We ran GGA-PBE on C2 Ge2 Pb1 Si3 (space group P3m1, trigonal) and found that its density of electronic states g(E) within roughly 0.2 eV on either side of the Fermi level is 0.211 states/eV per atom.